Computed values

According to HSE06, the (100) surface plane of BaPt4Si4 (barium platinum silicide) (#87) (film 4.2 angstroms in thickness) (remark: doubtful) has a WF of 4.56 eV. At the HSE06 level, a neutral Ti vacancy (site 2 of 2) in Ta2Ti3C5 (tantalum titanium carbide) (#166) (40-site supercell, all Δμ = 0 relative to the elemental phases) (remark: doubtful: it includes the strain energy of another functional's geometry) shows a ΔEf of 8.32 eV. According to HSE06, a (010)-oriented film of Nb-Ni compound Nb5Ni (around 13 Å thick, {110} surface in the parent cubic setting, substitutional Ta on the outermost Nb sites) has a calculated E_gap of 0.00 eV. According to PBEsol, a neutral Hf vacancy in Hf2Fe2Zn (P4/mbm) (30-atom cell) (remark: doubtful) has a total spin moment ms of the cell of 9.422 Bohr magnetons.